hafnium(IV) oxide [Pca2<sub>1</sub>, orthorhombic], complex formed by magnesium incorporated on the hafnium sublattice and lanthanum incorporated on the hafnium sublattice, charge 0, spin 1/2, about C1 symmetry, nucleus: Hf with 7 O at 2.05 to 2.22 Å, 2.17 Å from the atom with the most spin by PBEsol on HSE06 geometries (remark: the electron may be partly the host's own; the isotropic part lacks core polarization) → isotropic hyperfine coupling constant of ¹⁷⁷Hf -12.7 MHz, dipolar ¹⁷⁷Hf hyperfine coupling constant T (A∥ = a<sub>iso</sub> + 2T) 0.86 MHz